DFT results

Q: What does scalar-relativistic r2SCAN give for an isolated system of one neutral vanadium atom and one neutral tellurium atom (lowest-lying state found, rV(r)/(Z_1Z_2) in atomic units) (remark: not checked against measurements)?
A: The φ(r = 0.3 Å) is 0.134, the φ(r = 0.35 Å) is 0.106, the φ(r = 0.4 Å) is 0.0849, the φ(r = 0.45 Å) is 0.0694, the φ(r = 0.5 Å) is 0.0570 and the φ(r = 0.6 Å) is 0.0374.

Q: What does scalar-relativistic r2SCAN give for an isolated pair of neutral He and N atoms (lowest electronic state found, the interaction energy over the bare nuclei's repulsion) (remark: not checked against measurements)?
A: The φ(r = 0.05 Å) is 0.754, the φ(r = 0.07 Å) is 0.684, the φ(r = 0.1 Å) is 0.599, the φ(r = 0.125 Å) is 0.542, the φ(r = 0.15 Å) is 0.491 and the φ(r = 0.2 Å) is 0.403.

Task: estimate the scalar-relativistic r2SCAN result for an isolated system of one neutral silicon atom and one neutral yttrium atom (lowest-lying state found, rV(r)/(Z_1Z_2) in atomic units) (remark: not checked against measurements).
Answer: φ(r = 0.2 Å) 0.259, φ(r = 0.25 Å) 0.199, φ(r = 0.3 Å) 0.156, φ(r = 0.35 Å) 0.125, φ(r = 0.4 Å) 0.103 and φ(r = 0.45 Å) 0.0853

Task: estimate the scalar-relativistic r2SCAN result for an isolated pair of neutral Mg and Ba atoms (lowest electronic state found, the interaction energy over the bare nuclei's repulsion) (remark: not checked against measurements).
Answer: φ(r = 1.1 Å) 0.0101, φ(r = 1.2 Å) 0.00806, φ(r = 1.3 Å) 0.00640, φ(r = 1.4 Å) 0.00500, φ(r = 1.5 Å) 0.00388 and φ(r = 1.6 Å) 0.00299

Task: estimate the scalar-relativistic r2SCAN result for an isolated system of one neutral lithium atom and one neutral sulfur atom (lowest-lying state found, rV(r)/(Z_1Z_2) in atomic units) (remark: not checked against measurements).
Answer: φ(r = 0.25 Å) 0.291, φ(r = 0.3 Å) 0.247, φ(r = 0.35 Å) 0.207, φ(r = 0.4 Å) 0.172, φ(r = 0.45 Å) 0.142 and φ(r = 0.5 Å) 0.117

Task: estimate the scalar-relativistic r2SCAN result for an isolated system of one neutral carbon atom and one neutral thallium atom (lowest-lying state found, rV(r)/(Z_1Z_2) in atomic units) (remark: not checked against measurements).
Answer: φ(r = 0.2 Å) 0.219, φ(r = 0.25 Å) 0.170, φ(r = 0.3 Å) 0.134, φ(r = 0.35 Å) 0.106, φ(r = 0.4 Å) 0.0846 and φ(r = 0.45 Å) 0.0688

Q: What does scalar-relativistic r2SCAN give for an isolated system of one neutral hydrogen atom and one neutral lithium atom (lowest-lying state found, rV(r)/(Z_1Z_2) in atomic units) (remark: not checked against measurements)?
A: The φ(r = 0.25 Å) is 0.377, the φ(r = 0.3 Å) is 0.331, the φ(r = 0.35 Å) is 0.296, the φ(r = 0.4 Å) is 0.268, the φ(r = 0.45 Å) is 0.242 and the φ(r = 0.5 Å) is 0.215.

Task: estimate the scalar-relativistic r2SCAN result for an isolated system of one neutral carbon atom and one neutral rhenium atom (lowest-lying state found, rV(r)/(Z_1Z_2) in atomic units) (remark: not checked against measurements; lacks spin-orbit coupling, which matters here).
Answer: φ(r = 0.8 Å) 0.0153, φ(r = 0.9 Å) 0.00974, φ(r = 1 Å) 0.00594, φ(r = 1.1 Å) 0.00330, φ(r = 1.2 Å) 0.00148 and φ(r = 1.3 Å) 0.000231

Q: What does scalar-relativistic r2SCAN give for an isolated system of one neutral sodium atom and one neutral tin atom (lowest-lying state found, rV(r)/(Z_1Z_2) in atomic units) (remark: not checked against measurements)?
A: The φ(r = 0.25 Å) is 0.193, the φ(r = 0.3 Å) is 0.153, the φ(r = 0.35 Å) is 0.124, the φ(r = 0.4 Å) is 0.102, the φ(r = 0.45 Å) is 0.0825 and the φ(r = 0.5 Å) is 0.0672.

Task: estimate the scalar-relativistic r2SCAN result for an isolated pair of neutral Mn and Ir atoms (lowest electronic state found, the interaction energy over the bare nuclei's repulsion) (remark: not checked against measurements).
Answer: φ(r = 0.3 Å) 0.114, φ(r = 0.35 Å) 0.0886, φ(r = 0.4 Å) 0.0686, φ(r = 0.45 Å) 0.0539, φ(r = 0.5 Å) 0.0431 and φ(r = 0.6 Å) 0.0280

Q: What does scalar-relativistic r2SCAN give for an isolated pair of neutral B and Zn atoms (lowest electronic state found, the interaction energy over the bare nuclei's repulsion) (remark: not checked against measurements)?
A: The φ(r = 0.1 Å) is 0.488, the φ(r = 0.125 Å) is 0.424, the φ(r = 0.15 Å) is 0.369, the φ(r = 0.2 Å) is 0.279, the φ(r = 0.25 Å) is 0.215 and the φ(r = 0.3 Å) is 0.170.

Task: estimate the scalar-relativistic r2SCAN result for an isolated system of one neutral sodium atom and one neutral arsenic atom (lowest-lying state found, rV(r)/(Z_1Z_2) in atomic units) (remark: not checked against measurements).
Answer: φ(r = 0.2 Å) 0.266, φ(r = 0.25 Å) 0.211, φ(r = 0.3 Å) 0.166, φ(r = 0.35 Å) 0.132, φ(r = 0.4 Å) 0.105 and φ(r = 0.45 Å) 0.0852